PBEsol+DMFT predicts that a (100) slab of Pt3Ti2Zn (space group C2/m, monoclinic) (film 4.1 angstroms in thickness) has a largest lasting moment of a d shell in the paramagnet of 0.243 μB, a largest instantaneous moment of a d shell of 1.596 μB and a mass enhancement of the quasiparticles of 1.181.
DFT-HSE06 gives a neutral titanium vacancy (V_Ti) (site 1 of 3) in N7Nb2Ta2Ti3 (space group Cm, monoclinic) (42 atoms per supercell) a density of states within about 0.4 eV of the Fermi level of 0.341 states/eV per atom.
DFT-r2SCAN gives P6Sc5Y (space group C2/m, monoclinic) a volume of 19.6 Å³/atom.
r2SCAN+rVV10 gives Ti4Nb12GaB15 (space group Fmm2) a density of states within about 0.4 eV of the Fermi level of 0.284 states/eV per atom.